## Nb$_8$Ni$_3$Pd in C2/m
r2SCAN results
density of states within about 0.4 eV of the Fermi energy: 0.808 states/eV per atom
modulus of rigidity (Hill average): 65.04 GPa
VRH-averaged elastic modulus E: 175.2 GPa
ν (Hill average): 0.347
aggregate compressional wave velocity V$_P$: 5.554 km/s
isotropic aggregate V$_S$: 2.687 km/s

## InAl$_3$N$_2$P$_2$ in P3m1
OFR2 results
E$_{form}$: -0.5 eV atom⁻¹

## CdHgZn$_2$S$_4$ in I$\bar{4}$2m, +1% [001] uniaxial strain
HSE06 results
calculated bandgap energy: 2.0 eV

## Co$_3$Pt$_4$Cu$_5$ in P3m1
PBEsol results
E$_{form}$: 0.0 eV atom⁻¹

## WTi$_2$Al$_3$ in Amm2, +2.4% [001] uniaxial strain
PET-OMat-S (machine-learned potential) results
cell volume per atom: 16 Å3/atom

## C22H14N2O2S in C2/c, -0.8% biaxial strain in the (100) plane
HSE06+D3(BJ) results
calculated direct gap E$_g$,dir: 2.487 eV

## Ge$_2$SbTe$_2$Se in Pm
LDA results
remark: doubtful: it includes the strain energy of another functional's geometry
E$_{form}$: 0.0 eV atom⁻¹

## FeSi-type PtAl, -1.6% [001] uniaxial strain
r2SCAN results
cell volume per atom: 14 Å3/atom

## Y$_8$CoAg$_2$ in C2/m, -0.75% [001] uniaxial strain
r2SCAN results
density of states within about 0.4 eV of the Fermi energy: 0.873 states/eV per atom
strain energy per atom: 0.282 meV/atom
σ$_{uniaxial}$ (tensile > 0): -0.440 GPa

## C$_6$H$_{10}$Se$_6$ in C2, at 6 GPa
HSE06+D3(BJ) results
cell volume per atom: 11 Å3/atom

## CoPd$_2$NiSi$_4$ in Pm
N12-SX results
calculated bandgap energy: 0.0 eV

## YPd$_2$Al in P6$_3$/mmc, biaxially strained by +2% in the (0001) plane
HSE06 results
cell volume per atom: 19 Å3/atom